Y2Cu4Pb5 (space group I4/mmm) was studied in PET-OMAD-S (machine-learned potential) (remark: without LO-TO splitting), where its top optical phonon equals 183 cm-1.
Within MACE-MPA-0 (machine-learned potential), CaCu2O3 (space group Cmmm) (remark: without LO-TO splitting) is found to have a top optical phonon of 564 cm-1.
NiFe2TiO6 (space group R3) was studied in PET-OMat-S (machine-learned potential) (remark: without LO-TO splitting), where its top optical phonon equals 663 cm-1.
Within MACE-MPA-0 (machine-learned potential), UFe2P2 (space group P4/nmm) (+0.5% isotropic strain within the (001) plane) (remark: without LO-TO splitting) is found to have a top optical phonon of 362 cm-1.